Calculated properties

Calculations on ethylene glycol adsorbed on bare Cu(111) (coverage 1.14 per nm², intact) with r2SCAN+rVV10 yield a shortest bond from adsorbate O to surface Cu of 2.14 Å, a largest change in C-O bond length on adsorption of 0.023 Å and a largest change in O-H bond length on adsorption of 0.011 Å.